Computed values

Formula, Symmetry, Theory, "Near-Fermi-level density of states (DOS, window half-width ≈ 0.4 eV) [states/eV per atom]", Mixing energy relative to GeSi₃ and CSi₃ in the R3m structure [meV/atom]
monoclinic GeCSi₆, No. 6, GFN1-xTB (tight binding), 0.108, -2.704